{"compound": "gaseous Rh(Me-amd)(CO)2⁺", "system": "cation of: dicarbonyl(N,N'-dimethylacetamidinato)rhodium", "method": "ωB97M-V//ωB97X-D3(BJ)", "ground state multiplicity M": 2}
{"compound": "gaseous MnO2", "system": "name: manganese dioxide", "method": "ωB97M-V//ωB97X-D3(BJ)", "ground state multiplicity M": 4}
{"compound": "gaseous GaClI⁺", "system": "cation of: chloroiodogallium", "method": "ωB97M-V//ωB97X-D3(BJ)", "ground state multiplicity M": 1}
{"compound": "gaseous PtBr2(CO)2", "system": "name: dibromodicarbonylplatinum", "method": "ωB97M-V//ωB97X-D3(BJ)", "ground state multiplicity M": 1}
{"compound": "gaseous MnCl⁻", "system": "anion of: manganese monochloride", "method": "ωB97M-V//ωB97X-D3(BJ)", "ground state multiplicity M": 6}
{"compound": "gaseous IrCl2Br2", "system": "name: dibromodichloroiridium", "method": "ωB97M-V//ωB97X-D3(BJ)", "remark": "a ground state's spin is unsure", "ground state multiplicity M": 2}
{"compound": "gaseous Mo(acac)2", "system": "name: bis(acetylacetonato)molybdenum", "method": "ωB97M-V//ωB97X-D3(BJ)", "ground state multiplicity M": 5}
{"compound": "gaseous Ru(OMe)2⁻", "system": "anion of: dimethoxoruthenium", "method": "ωB97M-V//ωB97X-D3(BJ)", "ground state multiplicity M": 4}
{"compound": "gaseous Rh(SiH3)(CO)4", "system": "name: tetracarbonyl(silyl)rhodium", "method": "ωB97M-V//ωB97X-D3(BJ)", "ground state multiplicity M": 1}
{"compound": "gaseous TaCl2(NMe2)⁻", "system": "anion of: dichloro(dimethylamido)tantalum", "method": "ωB97M-V//ωB97X-D3(BJ)", "remark": "a ground state's spin is unsure", "ground state multiplicity M": 2}
{"compound": "gaseous V(SH)⁻", "system": "anion of: (sulfanyl)vanadium", "method": "ωB97M-V//ωB97X-D3(BJ)", "ground state multiplicity M": 4}
{"compound": "gaseous Sb(NH2)⁺", "system": "cation of: amidoantimony", "method": "ωB97M-V//ωB97X-D3(BJ)", "ground state multiplicity M": 2}
{"compound": "gaseous AlCl(OH2)", "system": "name: aquachloroaluminium", "method": "ωB97M-V//ωB97X-D3(BJ)", "ground state multiplicity M": 1}
{"compound": "gaseous Mo(OAc)3⁺", "system": "cation of: tris(acetato)molybdenum", "method": "ωB97M-V//ωB97X-D3(BJ)", "ground state multiplicity M": 3}
{"compound": "gaseous Ru(allyl)Br(CO)⁻", "system": "anion of: (allyl)bromo(carbonyl)ruthenium", "method": "ωB97M-V//ωB97X-D3(BJ)", "ground state multiplicity M": 2}
{"compound": "gaseous RuMe4⁻", "system": "anion of: tetramethylruthenium", "method": "ωB97M-V//ωB97X-D3(BJ)", "ground state multiplicity M": 2}